Simulation summary

Within r2SCAN+D3(BJ), NbSn$_3$SSe$_7$ (P3m1, No. 156) is found to have a bulk modulus of 35 GPa.